Formula & Space group & Case & Theory & Density of states within about 0.4 eV of the Fermi level [states/eV per atom] \\
\hline
La3PdAl3Si2 & P31m & neutral Si-on-Al antisite, 27-atom cell & r²SCAN & 0.419 \\
S2 V3 & - & Ti substituting for vanadium (13-fold site) in a sheet, doped with 16.7% titanium & LDA & 0.720 \\